Calculated properties

compound & space group & case & theory & remark & result \\
\hline
BiGeSeTe$_2$ & C2 & biaxial ε$_∥$ = +0.5%, (001) plane & r2SCAN+D3(BJ) & - & elastic strain energy 0.369 meV atom⁻¹; average in-plane normal stress (+ tensile, − compressive) 0.366 GPa \\
TaPt2 & Cmcm & +4.5% shear strain between [001] and [100] & PET-MAD-S 1.6 (machine-learned potential) & without LO-TO splitting & highest Γ-point phonon frequency 178 cm⁻¹ \\
As$_2$La$_2$O$_2$PdZn & P$\bar{4}$m2 & - & DFT (LDA) & - & calculated energy gap 0.00 eV \\
Al$_3$BSb$_4$ & R3m & - & DFT-PBEsol & without LO-TO splitting & highest Γ-point phonon frequency 543 cm⁻¹ \\
Ga$_5$LuZn & P4/mmm & - & SevenNet-0 (machine-learned potential) & - & formation energy -0.27 eV/atom \\
Cs2TaSCl5 & I4mm & - & DFT-PBEsol & - & calculated energy gap 2.23 eV \\
Cs3La3Te5S & Cm & - & DFT-HSE06 & - & calculated energy gap 2.44 eV \\
Ca$_2$La$_2$Zn & Cmcm & - & DFT-HSE06 & - & D(E) averaged from about 0.4 eV below to about 0.4 eV above E$_F$ 0.916 states/eV per atom; highest zone-center phonon frequency of the computed cell 170.2 cm⁻¹; ΔH$_{mix}$ relative to Ca$_4$Zn (I4/mmm) and La$_4$Zn (I4/mmm) 44.46 meV atom⁻¹ \\